According to r2SCAN+rVV10, the (2 2 -1) face of CdZn<sub>2</sub>O<sub>3</sub> (Cc, No. 9) (remark: may be polar) has an E<sub>surf</sub> of 1.50 J/m².
According to r2SCAN+U, the (0 1 0) face of mercurous tungstate (Hg<sub>2</sub>WO<sub>4</sub>) (C2/c, No. 15) has an E<sub>surf</sub> of 0.23 J/m².
According to r2SCAN, Ho<sub>2</sub>Co<sub>12</sub>Si<sub>7</sub> (P-6, No. 174) has a density of 7.94 g/cm^3, a decomposition energy (negative if stable) of 28 meV per atom and a DOS at E<sub>F</sub> of 0.60 per eV per atom.
According to r2SCAN+rVV10, from the optical spectrum, Ga<sub>3</sub>Se (R-3m, No. 166) has a ħω_p (Drude) of 7.05 eV.
According to r2SCAN, β-ZrSi (Cmcm) has a density of 5.62 g/cm^3, a decomposition energy (negative if stable) of -103 meV per atom, a cohesive energy of the solid of 6.16 eV atom⁻¹ and a DOS at E<sub>F</sub> of 0.24 per eV per atom. When ZrSi (phase not stated) is measured, the density is 5.654 g/cm³ (X-ray).
According to r2SCAN+rVV10, RaIn<sub>2</sub>P<sub>2</sub> (P6<sub>3</sub>/mmc, No. 194) has a ΔH<sub>f</sub> of -0.69 eV atom⁻¹.
According to HSE06, Sn<sub>2</sub>Sb<sub>2</sub>Se<sub>5</sub> (P-3m1, No. 164) has a theoretical smallest valence-to-conduction band separation at the same k-point of 0.65 eV, a density of 5.68 g/cm^3 and a decomposition energy (negative if stable) of 42 meV per atom.
At the r2SCAN level, Sc5HfN6 (C2/m) shows a total magnetic moment per atom of 0.00 μB/atom.
According to r2SCAN's bands fitted to HSE06's (with spin-orbit coupling), ZnAl<sub>2</sub>Se<sub>2</sub>S<sub>2</sub> (C2, No. 5) has a SOC-included HSE06 gap of the input bands of 3.53 eV.
According to vdW-DF3-opt2, Ba<sub>2</sub>Hg (I4/mmm, No. 139) has a density of 6.09 g/cm^3, a decomposition energy (negative if stable) of -8 meV per atom and a DOS at E<sub>F</sub> of 1.07 per eV per atom.
At the HSE06 level, β-germanium nitride (P6<sub>3</sub>/m, No. 176) shows a maximum directional lattice thermal conductivity κ<sub>lat</sub> at T = 300 K (BTE with HSE06 force constants) of 112.06 W/m-K and a HSE06 isotope effect P = κ<sub>pure</sub>/κ<sub>nat</sub> − 1 on the lattice thermal conductivity at 300 K of 16.7 %.
According to BSE on r2SCAN, sodium antimony disulfide (NaSbS<sub>2</sub>) (C2/c, No. 15) has a S K-edge XLD of 0.15 Mb and a Bethe-Salpeter exciton binding energy E<sub>b</sub> of the first S 1s absorption peak of 0.0 eV.
At the r2SCAN+rVV10 level, ZrNbMo (P4/nmm, No. 129) shows a ΔH<sub>f</sub> of -0.02 eV atom⁻¹.
According to r2SCAN, VAs (Cmcm) has a proportion of the positive part of the thermal expansion coefficient α at 300 K cancelled by phonons with Grüneisen parameter γ < 0, from the r2SCAN functional of 0.00 %, a mean linear thermal expansion coefficient at 300 K within the full quasi-harmonic approximation (r2SCAN) of 11.5 ppm/K and a product of the modulus of elasticity E and the squared mean coefficient of linear thermal expansion at 300 K from r²SCAN of 23.0 J/(m³ K²).
According to r2SCAN with the gap of HSE06, with independent particles, Ba2NiTeO6 (R-3m) has an extinction coefficient k of the film at 193 nm of 0.39, a refractive index n of the film at 193 nm of 2.17 and a thickness giving an optical density (OD) of 3 at a wavelength of 193 nm of 268 nm.
At the HSE06 level, alpha-copper(II) orthovanadate (P-1, No. 2) (remark: relaxed again to a b axis 7% longer than its try's) shows a HSE06 maximum zone-center phonon frequency without the non-analytical term correction of 941 cm^-1, an absolute Raman efficiency of the dominant line above 50 cm⁻¹ at the HSE06 level of 339.0 10⁻⁹ per cm and steradian, a total Raman scattering efficiency above 50 cm⁻¹ (HSE06, LO modes excluded) of 887.0 10⁻⁹ per cm and steradian, a fraction of the total integrated Raman intensity in the strongest peak (HSE06) of 38 % and a position of the strongest Raman peak (HSE06) of 941 cm^-1.
At the r2SCAN+rVV10 level, tetragonal zircon bismuth vanadate (I4<sub>1</sub>/amd, No. 141) shows a density of 6.33 g/cm^3, a decomposition energy (negative if stable) of 18 meV per atom and a cohesive energy of the solid of 5.30 eV atom⁻¹. Experiment gives it a density of 6.25 g/cm³ (dreyerite, X-ray).
According to r2SCAN, AgCd<sub>5</sub> (Cm, No. 8) has an electrical resistivity due to phonon scattering at 300 K in the direction of highest conductivity, calculated with r²SCAN of 5.63 μΩ-cm, a ρ<sub>max</sub>/ρ<sub>min</sub> over crystal directions in r2SCAN of 1.08, a r2SCAN electron-phonon resistivity at 77 K in the Ziman approximation of 1.30 μΩ-cm, a phonon-limited (1/ρ)(dρ/dT) at T = 300 K from r2SCAN of 0.341 % per K, a r2SCAN Drude scattering time τ at 300 K of 15.0 fs and a ħω_p (r²SCAN) of 7.41 eV.
According to r2SCAN, MgSn2O5 (Cmcm) has an effective electron mass m<sub>n</sub>* in the direction of lowest mass of 0.30 m_e, a largest principal value of the conduction-band effective mass tensor of 0.32 m_e, a splitting between the lowest and next conduction bands at the conduction band minimum of 2.27 eV, a minimum energy separation to the next conduction band for states near the CBM of 1.95 eV, a splitting between the spin-up and spin-down conduction band minima of 0.00 eV and a minimum eigenvalue of the hole effective-mass tensor of 0.72 m_e.
At the r2SCAN+rVV10 level, Ga<sub>2</sub>Te<sub>2</sub>S (Cc, No. 9) shows a largest eigenvalue of κ<sub>lat</sub> (r2SCAN, phonon BTE, T = 300 K) of 5.94 W/m-K.
According to Boltzmann equation in PET-OMat, on a structure that the potential relaxed and DFT didn't, CaCu(SeO3)2 (C2/c) (temperature: 300) has an average fractional linewidth Γ/ω at T = 300 K from the phonon BTE with an ML potential of 3.53 %, a fractional contribution of the wave-like channel to κ<sub>ph</sub> at T = 300 K from the BTE using a machine-learning potential (MLP) of 16.94 %, a τ<sub>4ph</sub>⁻¹/τ<sub>tot</sub>⁻¹ for heat-carrying phonons at T = 300 K (machine-learned potential, Boltzmann equation) of 9.0 % and a MLIP-BTE mean free path Λ<sub>50</sub> at 50% thermal conductivity accumulation at 300 K of 8.7 nm.
According to r2SCANh, rubidium trimolybdate (Rb<sub>2</sub>Mo<sub>3</sub>O<sub>10</sub>) (C2/c, No. 15) has a theoretical smallest valence-to-conduction band separation at the same k-point of 4.77 eV, a theoretical fundamental gap including spin–orbit effects of 4.71 eV, a density of 3.90 g/cm^3 and a decomposition energy (negative if stable) of -6 meV per atom.
According to BSE on r2SCAN, beta-tantalum oxynitride has a N K-edge XLD of 1.30 Mb and a Bethe-Salpeter exciton binding energy E<sub>b</sub> of the first N 1s absorption peak of -1.0 eV.
According to G0W0 with spin-orbit coupling, SrCaSn (Pnma, No. 62) has a theoretical energy gap of 0.81 eV.